Simulation summary

DFT-r2SCAN predicts that Rh2LiGe (space group No. 225) has an ω_max(Γ) without LO-TO splitting of 454 1/cm, a lowest optic-mode frequency ω_opt,min of 206 1/cm and an RMS phonon frequency of 273 1/cm. DFT-HSE06 gives TaCuNa2S4 (space group No. 121) a calculated electronic band gap of 2.69 eV. DFT-r2SCAN gives RaSiCl6 (space group No. 166) a formation energy per atom of -1.81 eV atom⁻¹. HSE06, on the structure from r2SCAN predicts that LiC2O2 (space group C2/m) has an optical dielectric constant ε∞ calculated with HSE06 of 2.73. isotropic Eliashberg theory in PBEsol gives TaC (tantalum carbide) (space group No. 194) an isotropic Migdal–Eliashberg critical temperature of 0.0 K. When TaC (Fm-3m) is measured, the superconducting temperature is 9.7 K. DFT-r2SCAN gives CaNi2Si2 (space group I4/mmm) a lowest principal value of ρe-ph at 300 K from the r2SCAN functional of 12.32 micro-ohm cm, a maximum-to-minimum directional resistivity ratio from the r²SCAN functional of 1.1, an electrical resistivity due to phonon scattering at 77 K, calculated with Ziman's formula and the r2SCAN functional of 1.73 micro-ohm cm, a temperature coefficient of the phonon-limited resistivity at 300 K of 0.38 % per K, a Drude relaxation time at 300 K (r2SCAN) of 12.3 fs and an unscreened plasma frequency ωp from the r²SCAN functional of 5.51 eV. DFT-PBEsol gives NaAgIn4Sn (space group P4/mmm) an Allen–Dynes logarithmic average frequency of 6.1 meV, a London penetration depth λL in the clean limit of 42 nm, a ξ_clean of 265 nm, a Fermi-surface variation of the superconducting energy gap Δ of 23 % and an electron–phonon coupling constant times mean square phonon energy of 56 meV². r2SCAN with independent particles and HSE06's gap, where absorption reaches 1 per μm gives AcSeBr (space group No. 14) (remark: by direct transitions alone, 0.08 eV above the indirect gap) an optical absorption edge taken at α = 1 μm⁻¹ of 3.88 eV.